[r2SCAN meta-GGA] amorphous InGaZnO_x (In/Ga/Zn molar ratio 4/2/3), O atom (bonded to 4 In; 3.40 Å from the defect) at an O vacancy holding one H (charge -1; as H on metal; the missing O was bonded to 3 In and 1 Zn; nearest metals In at 2.0 Å, In at 2.0 Å, Zn at 2.3 Å, In at 2.7 Å and Zn at 3.2 Å) (remark: not checked against measurements; a learned potential made the glass; it may ionize in a larger cell; metals trap two of the electrons, and in HSE06 such forms are almost never as stable as charge +1; without the cell's charged background, about 0.2 eV higher per unit of positive charge; with the core hole its sign may differ): initial-state O 1s binding-energy shift (relative to its element's mean in the defect-free film) = 0.58 eV, initial-state O 1s binding-energy shift (relative to the same atom without the defect) = -0.02 eV
[r2SCAN meta-GGA] a-GaZnO (Ga:Zn = 5:1), O atom (bonded to 3 Ga; 3.56 Å from the defect) at an O vacancy holding one H (charge +1; as H on metal; the missing O was bonded to 3 Ga; nearest metals Ga at 1.8 Å, Ga at 2.1 Å, Ga at 2.9 Å, Ga at 3.1 Å and Ga at 3.7 Å) (remark: not checked against measurements; a learned potential made the glass; includes a lasting rearrangement of the glass; without the cell's charged background, about 0.2 eV higher per unit of positive charge; with the core hole its sign may differ): initial-state O 1s binding-energy shift (relative to its element's mean in the defect-free film) = 0.19 eV, initial-state O 1s binding-energy shift (relative to the same atom without the defect) = -0.21 eV
[r2SCAN meta-GGA] amorphous InGaZnO_x (In/Ga/Zn molar ratio 2/3/1), O atom (bonded to 1 In and 2 Ga; 3.01 Å from the defect) at an O vacancy (charge +2; the missing O was bonded to 1 In, 2 Ga and 1 Zn; nearest metals Zn at 2.2 Å, Ga at 2.3 Å, Ga at 2.3 Å, In at 2.5 Å and Ga at 3.3 Å) (remark: not checked against measurements; a learned potential made the glass; includes a lasting rearrangement of the glass; without the cell's charged background, about 0.2 eV higher per unit of positive charge; with the core hole its sign may differ): initial-state O 1s binding-energy shift (relative to its element's mean in the defect-free film) = 0.43 eV, initial-state O 1s binding-energy shift (relative to the same atom without the defect) = 0.21 eV
[r2SCAN meta-GGA] amorphous InGaZnO_x (In/Ga/Zn molar ratio 10/1/1), O atom (bonded to 4 In; 2.72 Å from the defect) at interstitial H (charge -1; as a hydroxyl; nearest metals Zn at 2.5 Å, In at 2.6 Å, In at 2.8 Å, In at 2.9 Å and In at 3.3 Å) (remark: not checked against measurements; a learned potential made the glass; it may ionize in a larger cell; metals trap two of the electrons, and in HSE06 such forms are almost never as stable as charge +1; without the cell's charged background, about 0.2 eV higher per unit of positive charge; with the core hole its sign may differ): initial-state O 1s binding-energy shift (relative to its element's mean in the defect-free film) = 0.02 eV, initial-state O 1s binding-energy shift (relative to the same atom without the defect) = -0.12 eV
[r2SCAN meta-GGA] a-InGaO (In:Ga = 2:1), O atom (bonded to 3 In; 2.75 Å from the defect) at interstitial H (charge -1; as a hydroxyl; nearest metals Ga at 2.5 Å, In at 2.6 Å, In at 2.7 Å, Ga at 2.8 Å and In at 3.5 Å) (remark: not checked against measurements; a learned potential made the glass; it may ionize in a larger cell; metals trap two of the electrons, and in HSE06 such forms are almost never as stable as charge +1; without the cell's charged background, about 0.2 eV higher per unit of positive charge; with the core hole its sign may differ): initial-state O 1s binding-energy shift (relative to its element's mean in the defect-free film) = -0.58 eV, initial-state O 1s binding-energy shift (relative to the same atom without the defect) = 0.08 eV
[r2SCAN meta-GGA] amorphous InGaZnO_x (In/Ga/Zn molar ratio 1/3/6), O atom (bonded to 1 Ga and 3 Zn; 3.10 Å from the defect) at an O vacancy (charge +2; the missing O was bonded to 1 Ga and 2 Zn; nearest metals Zn at 2.3 Å, Zn at 2.4 Å, Ga at 2.5 Å, Zn at 2.9 Å and Ga at 3.0 Å) (remark: not checked against measurements; a learned potential made the glass; without the cell's charged background, about 0.2 eV higher per unit of positive charge; with the core hole its sign may differ): initial-state O 1s binding-energy shift (relative to its element's mean in the defect-free film) = 0.79 eV, initial-state O 1s binding-energy shift (relative to the same atom without the defect) = 0.34 eV
[r2SCAN meta-GGA] a-InGaO (In:Ga = 3:1), O atom (bonded to 2 In and 1 Ga; 3.63 Å from the defect) at an O vacancy (charge +2; the missing O was bonded to 3 In and 1 Ga; nearest metals Ga at 2.0 Å, In at 2.3 Å, In at 2.7 Å, In at 2.8 Å and In at 3.1 Å) (remark: not checked against measurements; a learned potential made the glass; without the cell's charged background, about 0.2 eV higher per unit of positive charge; with the core hole its sign may differ): initial-state O 1s binding-energy shift (relative to its element's mean in the defect-free film) = 0.21 eV, initial-state O 1s binding-energy shift (relative to the same atom without the defect) = 0.01 eV
[r2SCAN meta-GGA] amorphous In-Zn oxide (In:Zn = 5:1), O atom (bonded to 2 In and 2 Zn; to 3 In and 1 Zn without the defect; 3.54 Å from the defect) at interstitial H (charge -1; as a hydroxyl; nearest metals In at 2.5 Å, In at 2.6 Å, In at 2.6 Å, In at 2.8 Å and In at 2.9 Å) (remark: not checked against measurements; a learned potential made the glass; it may ionize in a larger cell; metals trap two of the electrons, and in HSE06 such forms are almost never as stable as charge +1; without the cell's charged background, about 0.2 eV higher per unit of positive charge; with the core hole its sign may differ): initial-state O 1s binding-energy shift (relative to its element's mean in the defect-free film) = -0.29 eV, initial-state O 1s binding-energy shift (relative to the same atom without the defect) = -0.11 eV
[r2SCAN meta-GGA] a-InGaO (In:Ga = 1:5), O atom (bonded to 1 In and 2 Ga; 3.30 Å from the defect) at interstitial H (charge -1; as a hydroxyl; nearest metals Ga at 2.6 Å, Ga at 2.6 Å, Ga at 2.8 Å, Ga at 2.8 Å and In at 3.0 Å) (remark: not checked against measurements; a learned potential made the glass; the structure isn't a minimum in HSE06; metals trap two of the electrons, and in HSE06 such forms are almost never as stable as charge +1; includes a lasting rearrangement of the glass; without the cell's charged background, about 0.2 eV higher per unit of positive charge; with the core hole its sign may differ): initial-state O 1s binding-energy shift (relative to its element's mean in the defect-free film) = 0.36 eV, initial-state O 1s binding-energy shift (relative to the same atom without the defect) = 0.09 eV
[r2SCAN meta-GGA] am-InGaZnO4, O atom (bonded to 1 Ga and 3 Zn; 3.81 Å from the defect) at interstitial H (charge +1; as a hydroxyl; nearest metals In at 2.5 Å, Zn at 2.5 Å, Zn at 2.5 Å, Ga at 2.8 Å and Zn at 3.1 Å) (remark: not checked against measurements; a learned potential made the glass; without the cell's charged background, about 0.2 eV higher per unit of positive charge; with the core hole its sign may differ): initial-state O 1s binding-energy shift (relative to its element's mean in the defect-free film) = -0.07 eV, initial-state O 1s binding-energy shift (relative to the same atom without the defect) = 0.19 eV
[r2SCAN meta-GGA] amorphous InGaZnO_x (In/Ga/Zn molar ratio 1/3/2), O atom (bonded to 3 Ga; 3.50 Å from the defect) at an O vacancy (charge +2; the missing O was bonded to 1 In, 2 Ga and 1 Zn; nearest metals In at 2.1 Å, Zn at 2.3 Å, Ga at 2.4 Å, Ga at 2.4 Å and In at 2.8 Å) (remark: not checked against measurements; a learned potential made the glass; without the cell's charged background, about 0.2 eV higher per unit of positive charge; with the core hole its sign may differ): initial-state O 1s binding-energy shift (relative to its element's mean in the defect-free film) = 0.21 eV, initial-state O 1s binding-energy shift (relative to the same atom without the defect) = 0.56 eV
[r2SCAN meta-GGA] amorphous In-Zn oxide (In:Zn = 1:5), O atom (bonded to 1 In and 3 Zn; 2.90 Å from the defect) at an O vacancy holding one H (charge -1; as H on metal; the missing O was bonded to 4 Zn; nearest metals Zn at 1.9 Å, Zn at 1.9 Å, Zn at 2.0 Å, Zn at 2.5 Å and In at 3.0 Å) (remark: not checked against measurements; a learned potential made the glass; it may ionize in a larger cell; metals trap two of the electrons, and in HSE06 such forms are almost never as stable as charge +1; without the cell's charged background, about 0.2 eV higher per unit of positive charge; with the core hole its sign may differ): initial-state O 1s binding-energy shift (relative to its element's mean in the defect-free film) = -0.20 eV, initial-state O 1s binding-energy shift (relative to the same atom without the defect) = -0.17 eV
[r2SCAN meta-GGA] a-InZnO (In:Zn = 2:1), O atom (bonded to 4 In; 3.48 Å from the defect) at interstitial H (charge +1; as a hydroxyl; nearest metals Zn at 2.4 Å, Zn at 2.6 Å, In at 2.7 Å, In at 2.9 Å and In at 2.9 Å) (remark: not checked against measurements; a learned potential made the glass; without the cell's charged background, about 0.2 eV higher per unit of positive charge; with the core hole its sign may differ): initial-state O 1s binding-energy shift (relative to its element's mean in the defect-free film) = 0.29 eV, initial-state O 1s binding-energy shift (relative to the same atom without the defect) = 0.06 eV
[r2SCAN meta-GGA] am-Ga2O3, O atom (bonded to 3 Ga; 3.53 Å from the defect) at interstitial H (charge -1; as H on metal; nearest metals Ga at 1.6 Å, Ga at 2.8 Å, Ga at 2.9 Å, Ga at 3.0 Å and Ga at 3.2 Å) (remark: not checked against measurements; a learned potential made the glass; usually not the lowest form at this charge; without the cell's charged background, about 0.2 eV higher per unit of positive charge; with the core hole its sign may differ): initial-state O 1s binding-energy shift (relative to its element's mean in the defect-free film) = 0.34 eV, initial-state O 1s binding-energy shift (relative to the same atom without the defect) = -0.13 eV
[r2SCAN meta-GGA] amorphous InGaZnO_x (In/Ga/Zn molar ratio 3/2/1), O atom (bonded to 2 In, 1 Ga and 1 Zn; 3.57 Å from the defect) at an O vacancy with two H 2.1 and 4.1 Å away (charge +2; as one H on metal and a hydroxyl; the missing O was bonded to 1 In and 2 Ga; the metals nearest to the vacant site are Ga at 2.4 Å, In at 2.5 Å, Ga at 2.6 Å, In at 3.2 Å and In at 3.3 Å) (remark: not checked against measurements; a learned potential made the glass; without the cell's charged background, about 0.2 eV higher per unit of positive charge; with the core hole its sign may differ): initial-state O 1s binding-energy shift (relative to its element's mean in the defect-free film) = 0.62 eV, initial-state O 1s binding-energy shift (relative to the same atom without the defect) = 0.23 eV
[r2SCAN meta-GGA] a-GaZnO (Ga:Zn = 2:1), O atom (bonded to 1 Ga and 2 Zn; to 2 Ga and 2 Zn without the defect; 2.16 Å from the defect) at an O vacancy holding one H (charge +1; as H on metal; the missing O was bonded to 2 Ga and 2 Zn; nearest metals Ga at 2.2 Å, Zn at 2.4 Å, Ga at 2.4 Å, Zn at 2.6 Å and Ga at 3.5 Å) (remark: not checked against measurements; a learned potential made the glass; without the cell's charged background, about 0.2 eV higher per unit of positive charge; with the core hole its sign may differ): initial-state O 1s binding-energy shift (relative to its element's mean in the defect-free film) = -0.09 eV, initial-state O 1s binding-energy shift (relative to the same atom without the defect) = 0.49 eV